First-principles data

[RPBE//r²SCAN+rVV10] TiN(111) with a full monolayer of O at the next-layer N lattice sites and 1/3 ML H bonded to O, Mo(C6H6)2 adsorbed, supercell area of 0.93 nm² (remark: not checked against measurements; a structure isn't fully relaxed): molecular adsorption energy (negative if bound) = 0.12 eV
[optB88-vdW//r²SCAN+rVV10] Ru(0001) surface covered by a quarter monolayer of oxygen on hcp sites in a (2×2) pattern, MoCl5 adsorbed, supercell area of 1.01 nm² (remark: not checked against measurements): molecular adsorption energy (negative if bound) = -3.58 eV
[rev-vdW-DF2//r²SCAN+rVV10] bare W(110), (cyclopentadienyl)tris(dimethylamido)hafnium adsorbed on a full inhibitor layer of butyltrihydroxysilane (bound by Si(nBu)(OH)3 → SiC4H11O3* + ½ H2; 5.4 per nm²), 1.48 nm² cell (remark: not checked against measurements): molecular adsorption energy (negative if bound) = -0.47 eV
[ωB97M-V//r²SCAN+rVV10] a-HfO2 with a surface OH coverage of 6.7 per nm², HfCl4 adsorbed on a full inhibitor layer of CF3C2H4SH (bound by CF3C2H4SH + OH* → C3H4SF3* + H2O; 3.3 per nm²), less one molecule per cell,, supercell area of 1.19 nm² (remark: not checked against measurements; one patch of a glass that a learned potential made): molecular adsorption energy (negative if bound) = -1.65 eV